benzotriazole adsorbed on Si(100)-(2×1), with one Cl on each dimer atom, coverage 0.85 per nm², intact by r2SCAN+rVV10 => deformation energy of the surface 0.01 eV, deformation energy of the adsorbate 0.00 eV, interaction energy of the deformed adsorbate and surface -0.42 eV, nonlocal dispersion term of the adsorption energy -0.28 eV
decomposition of Al(CH$_3$)* to Al* + CH$_3$* over W(110) by harmonic transition-state theory on r2SCAN+rVV10//rev-vdW-DF2 (remark: the same calculation in rev-vdW-DF2 missed its lab check on barriers; no saddle, as the path falls straight to the products) => log10 of the forward rate constant in s⁻¹ (200 °C) 4.3, log10 of the forward rate constant in s⁻¹ (300 °C) 5.5, log10 of the forward rate constant in s⁻¹ (400 °C) 6.3, log10 of the backward rate constant in s⁻¹ (300 °C, per site at unit coverages) 5.4